Simulation summary

crystal & symmetry & functional & lowest ω$_{opt}$(Γ) (< 0 if imaginary) [cm^-1] \\
\hline
GeBi4Te7 & P-3m1 & r2SCAN+rVV10 & 11.55 \\